Simulation summary

[transition-state theory on HSE06-D3(BJ)//r2SCAN+rVV10] monoclinic HfO2(-111) hydroxylated to 2.3 OH/nm² at terminal sites and 2.3 OH/nm² at bridging sites, MoCl5 adsorbed, in-plane cell area 1.31 nm² (remark: not checked against measurements; includes a rearrangement of the surface): Arrhenius activation energy of molecular desorption (250 °C) = 3.44 eV, log10 of the rate constant of molecular desorption in s⁻¹ (150 °C) = -23.6, log10 of the rate constant of molecular desorption in s⁻¹ (250 °C) = -15.7, log10 of the rate constant of molecular desorption in s⁻¹ (350 °C) = -10.4, log10 of the rate constant of molecular desorption in s⁻¹ (450 °C) = -6.6
[RPBE//r2SCAN+rVV10] O-covered TiN(111) (1 ML O in the sites the next N layer would occupy), 1/3 of the O carrying H, reaction O-H* + WCl5 → O-WCl4* + HCl, in-plane cell area 0.93 nm² (remark: r2SCAN+rVV10 missed its lab check on barriers; a lower path may exist; crowded by its periodic images; includes a surface proton's move; other bonds change too; the adsorbed molecule is an ion): activation barrier (from the adsorbed state) = 1.38 eV
[transition-state theory on rev-vdW-DF2//r2SCAN+rVV10] α-cristobalite SiO2(101) with 4.9 Cl per nm², reaction Cl* + RuO4 → RuO4Cl* (bound by one of its O in the place of that Cl), 1.63 nm² cell, gas at 10 Pa (remark: this method missed its lab check on sticking probabilities; the product can fall back, so it assumes a further step that takes 1 s): log10 of the net rate per site in s⁻¹, ignoring competing reactions (150 °C) = -16.9, log10 of the net rate per site in s⁻¹, ignoring competing reactions (250 °C) = -16.0, log10 of the net rate per site in s⁻¹, ignoring competing reactions (350 °C) = -15.4, log10 of the net rate per site in s⁻¹, ignoring competing reactions (450 °C) = -14.9
[transition-state theory on optB88-vdW//r2SCAN+rVV10] clean Ru(0001), reaction C8H20NSi* → CH2* + C7H18NSi* at a full inhibitor layer of (tert-butyl)(dimethylamino)dimethylsilane (bound by SiMe2(tBu)(NMe2) → SiC8H20N* + ½ H2; 1.9 per nm²), in-plane cell area 1.57 nm² (remark: r2SCAN+rVV10 missed its lab check on layers' densities and losses; other bonds change too; with estimated vibrations): Arrhenius activation energy of the forward reaction (250 °C) = 0.53 eV, log10 of the rate constant of the forward reaction in s⁻¹ (250 °C) = 7.8, log10 of the forward rate per site in s⁻¹, ignoring the reverse reaction (250 °C) = 7.8